Calculations on PbS₂Sr in P4/mmm, tetragonal with PET-OMat-S (machine-learned potential) yield a K0 of 49 GPa. Calculations on AlAsS₃Sc₃ in Immm, orthorhombic with PBEsol yield a K0 of 92 GPa. With PBEsol, we obtain for AlPd₂Sn₃ in Pn3̄m, cubic a K0 of 98 GPa. Calculations on TaV3C4 in Pm-3m with PBEsol yield a K0 of 326 GPa. With PBEsol, we obtain for CoSbTi in P4/nmm, tetragonal a K0 of 145 GPa. Calculations on MgLu3N in Pm-3m with PBEsol yield a K0 of 84 GPa. With PET-MAD-S 1.6 (machine-learned potential), we obtain for Ge₇S₂SeTe₄ in R3m, rhombohedral (remark: doubtful: the cell is unstable against strain in DFT) a K0 of 30 GPa. With SOGGA, we obtain for Zr2AgCu in P4/mmm a K0 of 121 GPa. With EAM (force field), we obtain for AlCu₈ in I4/mmm, tetragonal a K0 of 98 GPa. Calculations on MgNa₂Te₄Zr in P2/m, monoclinic with PBEsol yield a K0 of 33 GPa. With PET-MAD-S 1.6 (machine-learned potential), we obtain for LaSTeTl in R3m, rhombohedral a K0 of 26 GPa. Calculations on BeSe₅Zn₄ in I4̄, tetragonal with MACE-MPA-0 (machine-learned potential) yield a K0 of 62 GPa. Calculations on AlAs₃Ga₂ in P3̄m1, trigonal with PET-MAD-S 1.6 (machine-learned potential) yield a K0 of 84 GPa. Calculations on C₂InNb₄P in P6̄m2, hexagonal with PET-MAD-S 1.6 (machine-learned potential) yield a K0 of 154 GPa. Calculations on Se₅Sn₂ in C2/m, monoclinic with PET-MAD-S 1.6 (machine-learned potential) yield a K0 of 12 GPa. With PBEsol, we obtain for GaAl3BAs5 in R3m a K0 of 77 GPa. With PBEsol, we obtain for ordered Pd₅Zn₀.₅Cd₀.₅ in C2/m, monoclinic a K0 of 186 GPa. With HSE06, we obtain for Al₂Au₂CaSr in P3̄m1, trigonal a K0 of 53 GPa. With PBEsol, we obtain for Al₂CNTi₂ in Imm2, orthorhombic a K0 of 162 GPa. Calculations on Al₄AsBi₂Sb in I4̄, tetragonal with MACE-MPA-0 (machine-learned potential) yield a K0 of 51 GPa. Calculations on BrO₄Sb₃ in P4/mmm, tetragonal with MACE-MPA-0 (machine-learned potential) yield a K0 of 51 GPa. With HSE06, we obtain for AsNiTa in P6₃/mmc, hexagonal a K0 of 216 GPa. Calculations on As₂AuLi in C2/m, monoclinic with PBEsol yield a K0 of 34 GPa. With HSE06, we obtain for CaLaPd2Sb2 in P-3m1 a K0 of 69 GPa.